Computed values

* indium oxyhydroxide (space group P213): r2SCAN elastic shear modulus 76.4 GPa, Young's modulus E 197 GPa, Poisson ratio 0.29, calculated density 6.44 g/cc, bulk modulus 155 GPa, elastic anisotropy (universal index) 0.01; vs experimental value: InO(OH) (Pmn21): density = 6.25 g/cm³ (X-ray density)
* Ti2Pt2GeSi (space group Pm): r2SCAN elastic shear modulus 72.3 GPa, Young's modulus E 190 GPa, Poisson ratio 0.32, calculated density 9.45 g/cc, bulk modulus 173 GPa, elastic anisotropy (universal index) 0.54
* ScNi4Rh (space group F-43m): r2SCAN elastic shear modulus 90.2 GPa, Young's modulus E 233 GPa, Poisson ratio 0.29, calculated density 8.48 g/cc, bulk modulus 188 GPa, elastic anisotropy (universal index) 0.02
* BiRhTe (space group P213): r2SCAN elastic shear modulus 59.6 GPa, Young's modulus E 150 GPa, Poisson ratio 0.26, calculated density 10.3 g/cc, bulk modulus 103 GPa, elastic anisotropy (universal index) 0.20; vs experimental value: BiRhTe (pyrite type): density = 10.61 g/cm³ (298 K, X-ray density)